When F6MnTi in No. 2 is calculated with DFT-PBEsol, the volume per atom is 14.5 Å³ per atom.
When Ta2RhAl3 in P63/mmc is calculated with DFT-r2SCAN, the volume per atom is 15.2 Å³ per atom.